Computed values

formula & symmetry & system & theory & remark & result \\
\hline
clean TiN(100) & - & inhibitor layer of diethyl disulfide (bound by Et2S2 → 2 C2H5S*), lateral cell area: 1.78 nm² & RPBE//r2SCAN+rVV10 & r2SCAN+rVV10 missed its lab check on layers' densities and losses; its electronic state is in doubt & coverage-dependent reaction energy per added molecule (2.2 to 2.8 molecules per nm²) 0.04 eV; coverage-dependent reaction energy per added molecule (2.8 to 3.4 molecules per nm²) 2.55 eV \\
L12 Ir3Sc & #221 & (110) single crystal, in-plane transport perpendicular to [001], fully diffuse surface scattering (p = 0) & r2SCAN + a Boltzmann size-effect model & not checked against measurements; its bulk resistivity comes from a calculation that missed its lab check & ρ(295 K) of a square wire, w = h = 5 nm 34.1 μΩ·cm; ρ(295 K) of a square wire, w = h = 10 nm 27.6 μΩ·cm; ρ(295 K) of a square wire, w = h = 20 nm 24.3 μΩ·cm \\
MoO2Br2(a) → MoO2Br(a) + Br(a) on the Mo(110) facet & - & - & rev-vdW-DF2 & it probably has a faster way to split & length of the breaking Mo-Br bond in the transition state 3.84 Å; ν_imag of the transition state (magnitude, slab frozen) 40 cm^-1; net adsorbate charge at the transition state from Bader analysis -2.41 e; ΔZPE‡ (forward) -0.01 eV \\
gas-phase dissociative electron attachment e⁻ + SnCl3(NEt2) → SnCl2(NEt2) + Cl⁻ & - & - & B2GP-PLYP-D3(BJ)//ωB97X-D3(BJ) & not checked against measurements & thermochemical reaction threshold ΔE(0 K) -0.25 eV \\